DFT results

NaMgBeF5 [C2/c] was studied in r²SCAN, where its magnitude of CQ(Mg) equals 10.3 MHz, its highest-frequency Mg NQR line equals 3.08 MHz, its EFG Vzz (Be) equals 0.042 ×10²¹ V/m², its quadrupole asymmetry parameter for beryllium equals 0.87, its magnitude of CQ(Be) equals 0.054 MHz and its highest-frequency Be NQR line equals 0.030 MHz.

LaCo2Sb2 [I4/mmm] was studied in r²SCAN, where its magnitude of CQ(Co) equals 43.9 MHz, its highest-frequency Co NQR line equals 9.39 MHz, its EFG Vzz (Sb) equals 20.8 ×10²¹ V/m², its quadrupole asymmetry parameter for antimony equals 0.00, its magnitude of CQ(Sb) equals 273 MHz and its highest-frequency Sb NQR line equals 81.8 MHz.

Within r²SCAN, LiCuP2O6 [C2/c] is found to have a magnitude of CQ(Cu) of 45.5 MHz, a highest-frequency Cu NQR line of 24.9 MHz, an EFG Vzz (P) of -7.57 ×10²¹ V/m² and a quadrupole asymmetry parameter for phosphorus of 0.49.

Ba2Cu3ZnGe4 [P-4m2] was studied in r²SCAN, where its magnitude of CQ(Zn) equals 3.32 MHz and its highest-frequency Zn NQR line equals 0.995 MHz.